Calculated properties

Within r²SCAN, Ge9C (R3m) is found to have an a-axis lattice constant of 3.884 angstrom, a c-axis length of 47.56 angstrom, a density ρ of 5.338 g/cm^3, a ⟨d_NN⟩ of 2.314 angstrom, a minimum distance from Ge to its nearest neighbors of 1.987 angstrom and a maximum first-shell Ge–neighbour separation r_max of 2.456 angstrom.
Within r²SCAN, anti-CdCl2-type Y2C (+1.6% biaxial strain in the (0001) plane) is found to have an a-axis lattice constant of 3.676 angstrom, a c-axis length of 18.27 angstrom, a density ρ of 4.422 g/cm^3, a ⟨d_NN⟩ of 2.509 angstrom, a minimum distance from C to its nearest neighbors of 2.509 angstrom and a maximum first-shell C–neighbour separation r_max of 2.509 angstrom. In the lab, unstrained Y2C (anti-CdCl2 type, R-3m) shows a = 3.617, c = 17.96 Å.
YLiI4 (P2/m) was studied in HSE06+D3, where its a-axis lattice constant equals 7.529 angstrom, its lattice constant b equals 4.325 angstrom, its c-axis length equals 7.422 angstrom, its density ρ equals 4.356 g/cm^3, its ⟨d_NN⟩ equals 2.999 angstrom and its average bond length from Y to its 6 closest atoms equals 3.024 angstrom.
Al3In3NP5 (P3m1) (at 3 GPa) was studied in r²SCAN, where its a-axis lattice constant equals 3.871 angstrom, its c-axis length equals 19.07 angstrom, its density ρ equals 3.987 g/cm^3, its ⟨d_NN⟩ equals 2.316 angstrom, its minimum distance from P to its nearest neighbors equals 2.326 angstrom and its maximum first-shell P–neighbour separation r_max equals 2.537 angstrom.
Within GGA-PBEsol, Zn3CdMgS5 (R3m) is found to have an a-axis lattice constant of 3.883 angstrom, a c-axis length of 48.05 angstrom, a density ρ of 3.916 g/cm^3, a ⟨d_NN⟩ of 2.350 angstrom, a minimum distance from S to its nearest neighbors of 2.309 angstrom and a maximum first-shell S–neighbour separation r_max of 2.508 angstrom.
Within HSE, hexagonal diamond Si is found to have an a-axis lattice constant of 3.831 angstrom, a c-axis length of 6.329 angstrom, a density ρ of 2.319 g/cm^3, a ⟨d_NN⟩ of 2.351 angstrom, a minimum distance from Si to its nearest neighbors of 2.351 angstrom and a maximum first-shell Si–neighbour separation r_max of 2.369 angstrom. Experiment gives it a = 3.8, c = 6.28 Å (Si(IV), hexagonal hP4, 293 K, metastable phase). Experiment gives Si (diamond type, Fd-3m) a density of 2.33 g/cm³.
HfS2 (R-3m) was studied in HSE06+D3, where its a-axis lattice constant equals 3.618 angstrom, its c-axis length equals 18.41 angstrom, its density ρ equals 5.791 g/cm^3, its ⟨d_NN⟩ equals 2.533 angstrom, its minimum distance from S to its nearest neighbors equals 2.533 angstrom and its maximum first-shell S–neighbour separation r_max equals 2.533 angstrom. Measurements on HfS2 (hexagonal, P-3m1) find a density of 6.03 g/cm³ (theoretical density).
Within HSE, Zn2CdMg2S5 (R3m) is found to have an a-axis lattice constant of 3.967 angstrom, a c-axis length of 48.68 angstrom, a density ρ of 3.395 g/cm^3 and a ⟨d_NN⟩ of 2.404 angstrom.